* PtTe (space group R-3m), structure optimized with r2SCAN: LAK (remark: without dispersion, so weakly bound layers or chains may lie too far apart) ρ₀λ product along a (constant mean free path approximation) 10.4 ×10⁻¹⁶ Ω m², ρλ along the c axis at constant λ 20.5 ×10⁻¹⁶ Ω m², ρλ product (constant mean free path, from the direction-averaged conductivity) 12.5 ×10⁻¹⁶ Ω m²
* Sn3Sr (space group R-3m), structure optimized with r2SCAN: HSE06 hybrid DFT ρ₀λ product along a (constant mean free path approximation) 28.7 ×10⁻¹⁶ Ω m², ρλ along the c axis at constant λ 25.8 ×10⁻¹⁶ Ω m², ρλ product (constant mean free path, from the direction-averaged conductivity) 27.7 ×10⁻¹⁶ Ω m²
* YPt2In (space group P63/mmc), r2SCAN structure: HSE06 hybrid DFT ρ₀λ product along a (constant mean free path approximation) 11.7 ×10⁻¹⁶ Ω m², ρλ along the c axis at constant λ 17.3 ×10⁻¹⁶ Ω m², ρλ product (constant mean free path, from the direction-averaged conductivity) 13.2 ×10⁻¹⁶ Ω m²
* BiPbPd2 (space group Cm), r2SCAN-optimized geometry with lattice parameters c < a < b: DFT (PBEsol) ρλ product (constant mean free path, from the direction-averaged conductivity) 19.4 ×10⁻¹⁶ Ω m²
* gold diantimonide (space group Pa-3), structure optimized with r2SCAN: LAK ρ₀ × λ, isotropic constant electron mean free path 16.6 ×10⁻¹⁶ Ω m²
* LuNi4Sn (space group F-43m), r2SCAN structure: DFT (PBEsol) ρ₀ × λ, isotropic constant electron mean free path 15.8 ×10⁻¹⁶ Ω m²
* Rh2Y3Si3 (space group Cmcm), relaxed using the r2SCAN functional, a the shortest axis and c the longest: r²SCAN+SOC ρ₀λ product along a (constant mean free path approximation) 19.7 ×10⁻¹⁶ Ω m², (ρ₀λ)_b, constant mean free path 33.8 ×10⁻¹⁶ Ω m², ρλ along the c axis at constant λ 42.3 ×10⁻¹⁶ Ω m², ρλ product (constant mean free path, from the direction-averaged conductivity) 28.9 ×10⁻¹⁶ Ω m²
* WC-type zirconium monotelluride, structure optimized with r2SCAN: DFT (PBEsol) (remark: its Fermi surface is small, so slight doping could change this greatly) ρ₀λ product along a (constant mean free path approximation) 177 ×10⁻¹⁶ Ω m², ρλ along the c axis at constant λ 150 ×10⁻¹⁶ Ω m², ρλ product (constant mean free path, from the direction-averaged conductivity) 167 ×10⁻¹⁶ Ω m²
* AlLaSi2 (space group P-3m1), structure optimized with r2SCAN: r²SCAN+SOC ρ₀λ product along a (constant mean free path approximation) 16.9 ×10⁻¹⁶ Ω m², ρλ along the c axis at constant λ 138 ×10⁻¹⁶ Ω m², ρλ product (constant mean free path, from the direction-averaged conductivity) 23.9 ×10⁻¹⁶ Ω m²
* LiIrIn2 (space group Fm-3m): DFT (PBEsol) (remark: not checked against measurements) ρ₀ × λ, isotropic constant electron mean free path 9.64 ×10⁻¹⁶ Ω m²
* PdSn3 (space group Cmce), r2SCAN structure, axes b < c < a: r2SCAN meta-GGA ρ₀λ product along a (constant mean free path approximation) 17.7 ×10⁻¹⁶ Ω m², (ρ₀λ)_b, constant mean free path 18.1 ×10⁻¹⁶ Ω m², ρλ along the c axis at constant λ 20.2 ×10⁻¹⁶ Ω m², ρλ product (constant mean free path, from the direction-averaged conductivity) 18.6 ×10⁻¹⁶ Ω m²
* GaLa3Br3 (space group Pm-3m), structure optimized with r2SCAN: r2SCAN meta-GGA (remark: without dispersion, so weakly bound layers or chains may lie too far apart) ρ₀ × λ, isotropic constant electron mean free path 47.2 ×10⁻¹⁶ Ω m²
* Be2Ta3 (space group P4/mbm): LAK (remark: not checked against measurements) ρ₀λ product along a (constant mean free path approximation) 12.0 ×10⁻¹⁶ Ω m², ρλ along the c axis at constant λ 6.66 ×10⁻¹⁶ Ω m², orientation-averaged ρ₀λ figure of merit in the constant-mean-free-path approximation 9.48 ×10⁻¹⁶ Ω m²
* Cu2Sc (space group I4/mmm), structure optimized with r2SCAN: r2SCAN meta-GGA ρ₀λ product along a (constant mean free path approximation) 13.2 ×10⁻¹⁶ Ω m², ρλ along the c axis at constant λ 15.9 ×10⁻¹⁶ Ω m², ρλ product (constant mean free path, from the direction-averaged conductivity) 14.0 ×10⁻¹⁶ Ω m²
* AuCu3-type lanthanum tristannide: HSE06 hybrid DFT (remark: not checked against measurements; the lattice has imaginary phonons at 295 K in one or more functionals) ρ₀ × λ, isotropic constant electron mean free path 9.67 ×10⁻¹⁶ Ω m²
* OsTiGe (space group Ima2), r2SCAN-optimized geometry with lattice parameters c < a < b: r2SCAN meta-GGA ρ₀λ product along a (constant mean free path approximation) 29.3 ×10⁻¹⁶ Ω m², (ρ₀λ)_b, constant mean free path 77.7 ×10⁻¹⁶ Ω m², ρλ along the c axis at constant λ 68.0 ×10⁻¹⁶ Ω m², ρλ product (constant mean free path, from the direction-averaged conductivity) 48.6 ×10⁻¹⁶ Ω m²
* Hf2Ni2Sn (space group P4/mbm), r2SCAN structure: r2SCAN meta-GGA ρ₀λ product along a (constant mean free path approximation) 39.1 ×10⁻¹⁶ Ω m², ρλ along the c axis at constant λ 8.01 ×10⁻¹⁶ Ω m², ρλ product (constant mean free path, from the direction-averaged conductivity) 17.0 ×10⁻¹⁶ Ω m²
* Re3N (space group P-6m2): RPBE (remark: not checked against measurements) ρ₀λ product along a (constant mean free path approximation) 10.6 ×10⁻¹⁶ Ω m², ρλ along the c axis at constant λ 6.27 ×10⁻¹⁶ Ω m², orientation-averaged ρ₀λ figure of merit in the constant-mean-free-path approximation 8.62 ×10⁻¹⁶ Ω m²
* RhZrP (space group Pnma), r2SCAN cell and atomic positions, with c > a > b: r²SCAN+SOC (remark: its Fermi surface is small, so slight doping could change this greatly) ρ₀λ product along a (constant mean free path approximation) 177 ×10⁻¹⁶ Ω m², (ρ₀λ)_b, constant mean free path 171 ×10⁻¹⁶ Ω m², ρλ along the c axis at constant λ 162 ×10⁻¹⁶ Ω m², ρλ product (constant mean free path, from the direction-averaged conductivity) 170 ×10⁻¹⁶ Ω m²
* CdCu2 Laves phase (space group P63/mmc), structure optimized with r2SCAN: HSE06 hybrid DFT ρ₀λ product along a (constant mean free path approximation) 8.45 ×10⁻¹⁶ Ω m², ρλ along the c axis at constant λ 11.8 ×10⁻¹⁶ Ω m², ρλ product (constant mean free path, from the direction-averaged conductivity) 9.33 ×10⁻¹⁶ Ω m²
* Hf2Pd2In (space group P4/mbm), r2SCAN structure: LAK ρ₀λ product along a (constant mean free path approximation) 34.0 ×10⁻¹⁶ Ω m², ρλ along the c axis at constant λ 8.00 ×10⁻¹⁶ Ω m², ρλ product (constant mean free path, from the direction-averaged conductivity) 16.3 ×10⁻¹⁶ Ω m²
* Pb5Ba3 (space group Cmcm), r2SCAN cell and atomic positions, with c > a > b: HSE06 hybrid DFT ρ₀λ product along a (constant mean free path approximation) 46.7 ×10⁻¹⁶ Ω m², (ρ₀λ)_b, constant mean free path 33.8 ×10⁻¹⁶ Ω m², ρλ along the c axis at constant λ 36.9 ×10⁻¹⁶ Ω m², ρλ product (constant mean free path, from the direction-averaged conductivity) 38.4 ×10⁻¹⁶ Ω m²
* C49 titanium disilicide, r2SCAN cell and atomic positions, with b > c > a: r2SCAN meta-GGA ρ₀λ product along a (constant mean free path approximation) 18.8 ×10⁻¹⁶ Ω m², (ρ₀λ)_b, constant mean free path 42.2 ×10⁻¹⁶ Ω m², ρλ along the c axis at constant λ 18.1 ×10⁻¹⁶ Ω m², ρλ product (constant mean free path, from the direction-averaged conductivity) 22.7 ×10⁻¹⁶ Ω m²
* cubic rhenium trioxide, structure optimized with r2SCAN: LAK ρ₀ × λ, isotropic constant electron mean free path 12.9 ×10⁻¹⁶ Ω m²